When Ra$_{2}$YMoO$_{6}$ [Fm$\bar{3}$m] is calculated with HSE06, the density of states within about 0.2 eV of the Fermi level is 0.323 states/eV per atom, the shear modulus (Hill average) is 77.46 GPa, the Young's modulus (Hill average) is 198.1 GPa, the elastic constant C11 is 272.5 GPa, the elastic constant C12 is 87.83 GPa and the elastic constant C44 is 68.86 GPa.
We ran HSE06 on Sc$_{2}$HfN [Immm] (-1.2% isotropic strain within the (001) plane) and found that its density of states within about 0.2 eV of the Fermi level is 0.480 states/eV per atom, its mean Fermi velocity is 3.770 10⁵ m/s, its energy relative to the unstrained cell is 5.166 meV/atom and its mean in-plane stress, positive in tension is -3.907 GPa.
When Ti$_{2}$WNi [P4/mmm] is calculated with MS0, the density of states within about 0.2 eV of the Fermi level is 0.882 states/eV per atom and the mean Fermi velocity is 3.472 10⁵ m/s.
We ran r2SCAN on CrB-type niobium monoboride and found that its density of states within about 0.2 eV of the Fermi level is 0.226 states/eV per atom and its mean Fermi velocity is 6.194 10⁵ m/s.
When BaMnSi [P4/nmm] is calculated with vdW-DF-cx, the density of states within about 0.2 eV of the Fermi level is 1.068 states/eV per atom, the spin polarisation near the Fermi level is -26.29 % and the largest spin moment on one atom is 3.074 μB.
We ran PBEsol+SOC on B2 MnPd [Pm$\bar{3}$m] (strained +1.8% in shear between [110] and [001]) (remark: not the ground state) and found that its density of states within about 0.2 eV of the Fermi level is 0.579 states/eV per atom, its largest spin moment on one atom is 3.915 μB and its largest orbital moment on one atom, in size is 0.027 μB. Experiment gives unstrained MnPd (CuAuI type, P4/mmm) an ordered moment of 4.4 μB (for Mn, 298 K, neutron diffraction).
When HfAuCu$_{4}$ [F$\bar{4}$3m] (+2% isotropic strain within the (001) plane) is calculated with mBEEF, the density of states within about 0.2 eV of the Fermi level is 0.494 states/eV per atom.
We ran vdW-DF-cx on BaVNiP$_{2}$ [I$\bar{4}$m2] (+0.8% isotropic strain within the (110) plane) and found that its density of states within about 0.2 eV of the Fermi level is 0.470 states/eV per atom, its spin polarisation near the Fermi level is 48.28 % and its largest spin moment on one atom is 0.837 μB.